Crystal  Space group  System  Theory  Result
HgGa  Aem2  on the lattice of InGa  r2SCAN  mean distance to the closest neighbouring atom 2.685 Å; mean distance between the mercury site and the 7 closest atoms 3.007 Å
NiClI  -  2D sheet, +1.2% biaxial strain in its plane  PBEsol  mean distance to the closest neighbouring atom 2.510 Å; thickness t measured between outermost atomic centres 2.729 Å; shortest Cl–X distance (X in the first shell) 2.447 Å; longest Cl–X distance (X = first-shell neighbor) 2.447 Å
IrCoAgAl  F-43m  on the lattice of IrCoNiAl  PBE  mean distance to the closest neighbouring atom 2.534 Å; mean distance between the silver site and the 8 closest atoms 2.534 Å
2H-Ge  -  +2.4% shear strain between [11-20] and [0001]  PBE  mean distance to the closest neighbouring atom 2.486 Å; shortest Ge–X distance (X in the first shell) 2.486 Å; longest Ge–X distance (X = first-shell neighbor) 2.508 Å